First-principles data

| compound | symmetry | case | experimental value | method | computed energy band gap [eV] |
|---|---|---|---|---|---|
| Ti4CoCu3 | I4mm | (100) surface, 8.6 Å film | - | LDA | 0.0 |
| AgAlTe<sub>2</sub> | - | thin (010)-oriented layer, t<sub>film</sub> ≈ 9 Å, surface ∥ parent {110}_cubic | - | HSE | 1.3 |
| Heusler HfPd<sub>2</sub>Sn | - | - | - | HISS | 0.0 |
| BeZnS<sub>2</sub>(010) slab | Cm | film 7.2 angstroms in thickness | - | r2SCAN+D4 | 3.6 |
| Ta2Co2AlSb | I-42d | - | - | LDA+U | 0.7 |
| ordered Cd<sub>0.5</sub>Zn<sub>0.5</sub>GeAs<sub>2</sub> | I-4 | - | - | LC-ωPBE | 4.9 |
| ordered Mg<sub>0.25</sub>Zn<sub>0.5</sub>Hg<sub>0.25</sub>Se<sub>0.5</sub>Te<sub>0.5</sub> | Pm | - | - | B1WC | 1.5 |
| Fe<sub>5</sub>Pt<sub>3</sub>PdNi(110) slab | P4mm | film 7.5 angstroms in thickness | - | GGA-PBEsol | 0.0 |
| Hg3S2Se | Cc | (010) surface, 19.0 Å film | - | HISS | 1.1 |
| Pb<sub>5</sub>MgSe<sub>3</sub>S<sub>3</sub> | P4/mmm | - | - | HSE | 0.8 |
| Ti<sub>2</sub>Cu<sub>3</sub>Si | P6<sub>3</sub>/mmc | - | - | r²SCAN | 0.0 |
| SrTa<sub>2</sub>O<sub>6</sub>(11-20) slab | P-31m | film 7.9 angstroms in thickness | bulk SrTa2O6 (orthorhombic, Pnma): band gap = 4.4 eV | r²SCAN | 4.7 |